DFT results

HoMnO3 (Pnma, #62)
functional: r²SCAN+rVV10
energy of the next band above the CBM at the same k-point, relative to the CBM: 0.93 eV
minimum energy spacing between the highest and second-highest valence bands near the band edge: 0.16 eV
lowest hole effective mass in any crystal direction: 1.97 m0
effective hole mass mh* along the direction of largest mass: 2.29 m0
splitting between the spin-up and spin-down valence band maxima: 0.00 eV
splitting between the top two valence bands at the VBM: 0.58 eV